Simulation summary

HSE predicts that a neutral C vacancy in Ti3GaC [Pm-3m] (40-atom cell, from the pure elements) (remark: doubtful: it includes the strain energy of another functional's geometry) has an energy of formation of 2.44 eV.